First-principles data

| Compound | Symmetry | Functional | Shear modulus G [GPa] | Young's modulus (Y) [GPa] |
|---|---|---|---|---|
| Sc₆Bi₅Te (scandium bismuth telluride) | C2/m, No. 12 | r²SCAN+rVV10 | 39 | 99 |
| V3Ru4Si | R-3m | DFT-r2SCAN | 123 | 319 |